Simulation summary

At the GGA-PBEsol level, Hf2TiN3 (I4/mmm) shows a lattice constant a of 3.123 Å, a lattice constant c of 13.27 Å, a density of 11.47 g/cm³ and a mean distance to the nearest neighbour of 2.168 Å.
According to GGA-PBE, Sn3Ge3As8 (R3) (-3% uniaxial strain along [0001]) has a lattice constant a of 12.81 Å, a lattice constant c of 7.618 Å, a density of 5.396 g/cm³, a mean distance to the nearest neighbour of 2.542 Å, a shortest distance from Ge to its first shell of neighbours of 2.484 Å and a longest distance from Ge to its first shell of neighbours of 2.551 Å.
According to PBE+U, CrCuSrF6 (P-31c) has a lattice constant a of 5.558 Å and a lattice constant c of 10.23 Å.
According to GGA-PBE, Sc3Fe5C2 (P4/mbm) has a lattice constant a of 9.052 Å and a lattice constant c of 2.885 Å.